Computed values

compound, symmetry, functional, elastic shear modulus [GPa], E [GPa]
KIr2SnSb, P4/nmm, DFT (r2SCAN), 20, 50